formula, space group, case, theory, remark, result
MgCd2Sc6Al3, C2/m, -, MACE-MPA-0 (machine-learned potential), -, bulk modulus 64 GPa
Ga5NSb4, Imm2, -, DFT (LDA), -, density of states within about 0.2 eV of the Fermi level 0.088 states/eV per atom
Lu5SbBi4, I4/m, -, DFT-HSE06, -, theoretical band gap 0.00 eV
InSnO3, P-31m, -0.8% biaxial strain in the (0001) plane, DFT-r2SCAN, -, volume 17.1 Å³/atom
RbLi2BrCl2, Immm, +0.8% uniaxial strain along [010], r2SCAN+rVV10, -, mean electron effective mass 0.41 m_e
Mn3Fe3PdNi, Cmcm, -, SevenNet-0 (machine-learned potential), -, volume 12.7 Å³/atom
SrMoCO2, P4/mmm, -, r2SCAN+rVV10, -, theoretical band gap 0.00 eV
PdPtB, P2/m, "+2.25% biaxial strain in the (001) plane, other dimensions held", DFT-r2SCAN, -, "density of states within about 0.2 eV of the Fermi level 0.274 states/eV per atom; energy relative to the unstrained cell 16.93 meV/atom; mean in-plane stress, positive in tension 8.775 GPa"
rhombohedral Al4C3, -, -, SevenNet-0 (machine-learned potential), -, elastic constant C44 81.43 GPa; Poisson's ratio (Hill average) 0.274; longitudinal speed of sound in a polycrystal 9.621 km/s; transverse speed of sound in a polycrystal 5.372 km/s; elastic Debye temperature 784.8 K
ScTiPbN, P-3m1, on the lattice of ScTiSnN, SCAN+rVV10, -, density of states within about 0.2 eV of the Fermi level 0.441 states/eV per atom
Pb2CdS2Se, Imm2, +1.5% shear strain between [001] and [100], TASK, doubtful, mean electron effective mass 0.26 m_e
Y5SiS4, I4/m, -, DFT-PBEsol, -, formation energy -1.93 eV/atom